LAK + defect scattering theory run on rhodium [Fm-3m, #225], V_Rh finished: Δρ0/c in the dilute limit = 3.38 μΩ cm per at.%
transition-state theory on optB88-vdW//r²SCAN+rVV10 run on α-cristobalite SiO2(101) with 4.9 Cl per nm², reaction HfCl4 → HfCl3* + Cl* (opening one of the surface's Si-O bonds), 1.63 nm² cell, gas at 10 Pa (remark: r2SCAN+rVV10 missed its lab check on sticking probabilities; the product can fall back, so it assumes a further step that takes 1 s) finished: log10 of the net rate per site in s⁻¹ at 150 °C, ignoring competing reactions = -31.2, log10 of the net rate per site in s⁻¹ at 250 °C, ignoring competing reactions = -27.7, log10 of the net rate per site in s⁻¹ at 350 °C, ignoring competing reactions = -25.3, log10 of the net rate per site in s⁻¹ at 450 °C, ignoring competing reactions = -23.6
PBE0-D3(BJ)//ωB97X-D3(BJ) run on gas-phase dissociative ionization e⁻ + Nb(NtBu)F → NbF⁺ + NtBu + 2 e⁻ (remark: not checked against measurements) finished: thermochemical threshold Eth(0 K) = 12.58 eV
HSE06 on r²SCAN geometries run on low-density a-InGaZnO4 model with ρ = 5.53 g·cm⁻³, In atom (neighbours O at 2.06, 2.13, 2.18, 2.21, 2.22 and 2.33 Å; nearest metal Ga at 3.02 Å; 3.66 Å from the defect) at an O vacancy holding one H (charge 0; as H on metal; the missing O was bonded to 3 In and 1 Ga; nearest metals Ga at 1.9 Å, In at 2.6 Å, In at 2.6 Å, In at 3.2 Å and Ga at 3.2 Å) (remark: a learned potential made the glass; this form is never the stable one in HSE06) finished: s-orbital spin population in the atom's PAW sphere = 0.001 electrons, p component of the local spin magnetization in the PAW sphere = 0.001 electrons, d spin density integrated over the atom's PAW sphere = 0.001 electrons
HSE06 ΔSCF on r²SCAN+rVV10 geometries run on fluorinated MgO(111), with 13.1 bridging F per nm², surface Mg atom (bonded to 3 F and 3 O; 1.0 Å below the surface's top heavy atom; one of 12 alike) (remark: its lab check passed, but had no case like this; its calibration, in a metal, may not carry over) finished: Mg 2p3/2 ionization potential (IP, relative to vacuum, aligned to one experimental line) = 56.84 eV
PBE0-D3(BJ) run on gas-phase reaction In(NEt2)3 → InH(NEt2)2 + EtN=CHMe finished: modulus of the imaginary harmonic frequency of the transition structure = 801 cm⁻¹, transition-state C-H bond length (bond being broken) = 1.625 angstrom, transition-state In-N bond length (bond being broken) = 2.270 angstrom, r‡(In···H), forming = 1.917 angstrom
ωB97X-D3(BJ) run on gaseous thd⁻, singlet, anion of: the neutral radical of the 2,2,6,6-tetramethyl-3,5-heptanedionato ligand finished: lowest net Hirshfeld charge on any CH3 fragment = -0.04 e, maximum Hirshfeld group charge q_max(CH3) = -0.02 e, lowest partial atomic charge (Hirshfeld) of any carbon not bound to hydrogen = -0.08 e, most positive Hirshfeld partial charge on any carbon atom not bound to hydrogen = 0.07 e, minimum Hirshfeld atomic charge q(O) = -0.34 e, most positive stockholder (Hirshfeld) charge of any O atom = -0.32 e
rev-vdW-DF2 run on Cl adatom on free-standing monolayer SnS (puckered) (remark: not checked against measurements) finished: neutral-state formation energy with gaseous Cl2 as the reference phase = -0.90 eV
r²SCAN-D4//PBE0-D3(BJ) run on the gas-phase reaction cyclo[C(CH3)CH2CH2CHCHCH] → cyclo[C(CH2)CH2CHCHCHCH] + H2 (remark: not checked against measurements) finished: reaction enthalpy at 298 K = 113.9 kJ mol⁻¹
harmonic transition-state theory on RPBE//rev-vdW-DF2 run on reaction Ru(C6H6)(chd)* → Ru(cyclo[CH2CHCHCHCHCH])(C6H6)* + H* on Ru(0001) precovered with 1.3 chd per nm², 1.59 nm² cell, chd: 1,3-cyclohexadiene (remark: the search may have missed a lower arrangement of the layer; may be too fast, as any rise to the separated fragments isn't counted; the reactant is unbound in this method, so this means little) finished: log10 of the forward rate constant in s⁻¹ at 200 °C = 8.6, log10 of the forward rate constant in s⁻¹ at 300 °C = 9.3, log10 of the forward rate constant in s⁻¹ at 400 °C = 9.9
DFT-r2SCAN run on monoclinic HfO2 [P21/c], Sn on Hf's site next to a vacancy of O, on the O site with 3 Hf neighbours at a mean 2.08 Å, net spin 1 μB at charge -1 and 0 μB at charge -2 (remark: this method missed its lab check) finished: transition level ε(-1/-2) measured from the VBM = 4.34 eV, transition level ε(-1/-2) measured down from the CBM = 0.24 eV
r²SCAN+rVV10//rev-vdW-DF2 run on Mo(CO)3/Mo(321) adsorption system (remark: the same calculation in rev-vdW-DF2 missed its lab check) finished: E_f (vs. Mo(s), CH4(g), H2O(g), H2(g)) = 2.05 eV
scalar-relativistic PBE0 run on an isolated pair of neutral B and Sr atoms, lowest electronic state found, relative to the separate atoms (remark: not checked against measurements) finished: interaction energy at a separation of 0.4 Å = 826.6 eV, interaction energy at a separation of 0.45 Å = 600.9 eV, interaction energy at a separation of 0.5 Å = 447.5 eV, interaction energy at a separation of 0.6 Å = 265.3 eV, interaction energy at a separation of 0.7 Å = 167.3 eV, interaction energy at a separation of 0.8 Å = 107.0 eV
transition-state theory on optB88-vdW//r²SCAN+rVV10 run on clean (001) surface of C54-type TiSi2, tricarbonyl(trimethylenemethane)ruthenium adsorbed, 1.57 nm² cell, gas at 10 Pa (remark: not checked against measurements; the slab has a lower form) finished: common logarithm of the fraction of sites occupied by the intact molecule at equilibrium at 250 °C, disregarding reactions = 0.0
B2GP-PLYP-D3(BJ)//ωB97X-D3(BJ) run on the gas-phase dissociative ionization e⁻ + AlMe2(OH2) → AlMe2 + H2O⁺ + 2 e⁻ (remark: not checked against measurements) finished: thermochemical threshold Eth(0 K) = 12.96 eV
r²SCAN+rVV10 run on hydroxylated rutile SnO2(110), with 4.7 terminal OH and 4.7 bridging OH per nm², reaction O-H* + O-Sn(NMe2)3* → (O)2Sn(NMe2)2* + HNMe2 (later ligand exchange; following O-H* + Sn(NMe2)4 → O-Sn(NMe2)3* + HNMe2; the grafted Sn is bonded to one O and one OH of the surface), 1.29 nm² cell (remark: not checked against measurements; other bonds change too; sensitive to the slab's thickness) finished: ΔE to the non-interacting products (reaction energy) = 0.79 eV, reaction energy ΔE before by-product desorption, products adsorbed = -0.17 eV, E_des of the gaseous product = 0.96 eV
r²SCAN+rVV10 with spin–orbit coupling run on free-standing monolayer 1T-PtSe2 (remark: such values missed their lab check) finished: valence band edge position relative to vacuum = -5.75 eV
RPBE//r²SCAN+rVV10 run on monolayer MoS2 with 5.7 F per nm² adsorbed, removal of one surface atom as S2F(g), 1.40 nm² cell (remark: not checked against measurements; a rebuilt layer, which a real surface needn't reach; an upper bound; its electronic state is in doubt) finished: minimum removal energy over the sites sampled, any ligands coming from the surface = -0.50 eV
scalar-relativistic r²SCAN run on isolated Cd⁰–Cs⁰ atom pair, lowest electronic state found, spin-unrestricted finished: ⟨S²⟩ at 3.75 Å = 0.75
DFT-PBEsol run on monolayer CuInP2S6 in the CuInP2S6-type structure, at +2% biaxial strain, uniform polarization reversal at fixed lattice (remark: not checked against measurements) finished: switching barrier = 243.29 meV per 10-atom cell
DFT-r2SCAN run on gallium nitride, Ru_i, net spin 0 μB at charge +2 and 1 μB at charge +1 (remark: one charge is never the lowest (negative U); from an extrapolated curve; such values missed their lab check) finished: E_rel (q = +1, from the q = +2 geometry) = 0.79 eV, Huang–Rhys factor in charge state +1, starting from the geometry of charge state +2 = 25
DFT-r2SCAN run on oxygen vacancy (V_O) close to the interface between amorphous SiO2 and amorphous InGaZnO4, 2.2 Å into the amorphous InGaZnO4 from interface 2, total charge 0, reaction: the O vacancy + H2 → 2 H on its cations (remark: one path at one site in one model; an end point may not be fully relaxed; not checked against measurements) finished: activation energy of the forward reaction = 0.86 eV
LAK run on an O vacancy in a stack of amorphous Al2O3 between W(110) electrodes with 6.2 more O per nm², 7.9 Å from the electrode's outer plane at interface 2, in the amorphous Al2O3, at a site bonded to 3 Al, 8.8×10¹³ per cm² (remark: one site in one model; unstable Bader basins) finished: ΔN_Bader of the electrode due to the defect (positive for electrons gained) = 0.96
r²SCAN+rVV10 run on pseudomorphic Al film on Ta(100), 3 monolayers finished: work function = 4.65 eV, d_min(first layer–Ta_sub) = 2.78 angstrom, net Bader charge per atom of the first layer = 0.18 e, abs(ms) per atom in the topmost layer, Hirshfeld partitioning = 0.00 μ_B